WMoSe<sub>3</sub>Te [No. 164] by HSE06 -> theoretical lowest direct bandgap 1.467 eV
MgCl<sub>2</sub>, 2D slab, -0.5% biaxial strain in its plane by r2SCAN -> EA 1.5 eV
BaRa<sub>2</sub>Ga<sub>3</sub>Si<sub>3</sub>H<sub>3</sub> [No. 146] by LAK (remark: doubtful: it includes the strain energy of another functional's geometry) -> enthalpy of formation -0.4 eV per atom
CaFePtSi<sub>2</sub> [No. 119] by r2SCAN -> R at 589 nm 48.38 %, index of refraction at 589 nm 2.709, Im(ñ) at 589 nm 2.690, index of refraction at 193 nm 1.966, Im(ñ) at 193 nm 1.872
Ba<sub>2</sub>Ca<sub>4</sub>TiO<sub>8</sub> [No. 139] by MACE-MPA-0 (machine-learned potential) -> compression modulus 88 GPa
TaWMo<sub>2</sub>Co<sub>12</sub> [No. 187], -1% biaxial strain in the (0001) plane by PBEsol -> atomic volume 11 Å3/atom
Rb4BeAsP [R3m] by HSE06 -> atomic volume 38 Å3/atom
CdZnSnO<sub>4</sub> [No. 10] by HSE06 -> theoretical lowest direct bandgap 2.387 eV, median optical excitation energy 9.885 eV